HSE06+D3 gives tin selenide (SnSe₂) [R3̄m] (with the lattice vectors of ZrSe₂) a mean nearest-neighbour (NN) spacing of 2.688 Å and a mean bond length between the Sn site and its 6 nearest neighbours of 2.688 Å.

B1WC gives ordered In₀.₂Al₀.₈P₀.₈Sb₀.₂ [Imm2] (with the lattice vectors of InAl₄P₄As) a computed band gap of 0.81 eV.

optB86b-vdW predicts that vanadium arsenide (VAs) [I4₁md] has a bulk modulus B of 155 GPa.

HSE06 gives ordered Mg₀.₅Zn₀.₅S [Pmc2₁] (ε_[010] = -3.6%, uniaxial) a distance from sulfur to the furthest atom in its first coordination sphere of 2.445 Å and a mean transverse strain ε_trans of 1.206 %.

MVS predicts that Mn2CoCd [F-43m] (remark: not the ground state) has a total magnetic moment per atom of 2.18 μB/atom.

N12 gives SrMnBi₂ intermetallic [I4̄m2] (under an applied pressure of 1.5 GPa) a total magnetic moment per atom of 0.00 μB/atom.

HSE06 predicts that CoHgC₄N₄Se₄ [I4̄] ((001) biaxial strain, ε∥ = +1.6%, ε⊥ = 0) (remark: doubtful: the k-points may have missed a band edge, or a crossing of bands) has a computed band gap of 3.20 eV.

PBE0-1/3 predicts that SO₂ [Aea2] has a computed band gap of 5.70 eV.